First-principles data

InGaZnO4 quenched into the amorphous state at 270 K ps⁻¹, In atom (neighbours O at 2.07, 2.08, 2.10, 2.20 and 2.26 Å; nearest metal Zn at 2.91 Å; 4.96 Å from the defect) at an O vacancy holding one H (charge 0; as H on metal; the missing O was bonded to 1 In and 3 Zn; nearest metals Zn at 1.9 Å, Zn at 2.1 Å, Zn at 2.3 Å, In at 2.5 Å and Ga at 3.7 Å) by DFT (r2SCAN) (remark: not checked against measurements; a learned potential made the glass; the structure isn't a minimum in HSE06; this method's Ga and In couplings were 30 to 70% too small in two measured radicals; the isotropic part lacks core polarization; this form is never the stable one in HSE06) -> isotropic part of the ¹¹⁵In hyperfine tensor 100 MHz, ¹¹⁵In A-tensor principal value (smallest by absolute value) 93.0 MHz, ¹¹⁵In hyperfine interaction along the principal axis of second-strongest coupling 94.0 MHz, principal value of A(¹¹⁵In) with the largest magnitude 113 MHz